ZnRhSb (F4̄3m)
functional: DFT-PBEsol
elastic constant C44: 24.97 GPa
Poisson's ratio (Hill average): 0.419
longitudinal speed of sound in a polycrystal: 4.188 km/s
transverse speed of sound in a polycrystal: 1.565 km/s
elastic Debye temperature: 200.2 K

Ca3IrIn3Ge2 (P-62m)
functional: PET-OMAD-S (machine-learned potential)
elastic constant C44: 51.79 GPa
Poisson's ratio (Hill average): 0.255
longitudinal speed of sound in a polycrystal: 4.146 km/s
transverse speed of sound in a polycrystal: 2.378 km/s
elastic Debye temperature: 279.6 K